DFT (r2SCAN) predicts that HgZnSe2 (Cm) (-0.75% uniaxial deformation along [11-20]) has an E_strained − E_unstrained of 0.398 meV per atom and a uniaxial stress (tension positive) of -0.382 GPa. SCAN predicts that La2Sb (I4/mmm) (+2.4% biaxial strain in the (001) plane) has a DOS near EF (about ±0.2 eV) of 1.285 states/eV per atom. DFT (r2SCAN) gives Ta3Zr2Fe2 (C2/m) a shortest Zr nearest-neighbour distance of 2.631 angstrom and a maximum first-shell bond length around zirconium of 2.631 angstrom. MACE-MPA-0 (machine-learned potential) predicts that KLaSn2O6 (P4/mmm) (remark: without LO-TO splitting) has a highest Γ-point phonon frequency of 704 cm⁻¹. hybrid DFT (HSE06) gives Cu2InAlSe4 (Fmm2) an energy at which optical absorption first reaches 10 per micrometre of 2.410 eV, a spectral reflectance at 589 nm of 24.14 %, a refractive index at a wavelength of 589 nm of 2.907, an optical extinction coefficient at a wavelength of 589 nm of 0.255, a refractive index at a wavelength of 193 nm of 2.296 and an optical extinction coefficient at a wavelength of 193 nm of 1.475. DFT-PBEsol gives YGaCl6 (Fm-3m) a V/N of 30.4 Å³/atom. evGW@r2SCAN predicts that In4Al2P3Sb2As (R3) (biaxially strained by -0.75% in the (10-10) plane) has a theoretical lowest direct bandgap of 0.514 eV. PET-OMat-S (machine-learned potential) predicts that Pd7Li3 (C2/m) has a bulk elastic modulus of 109 GPa.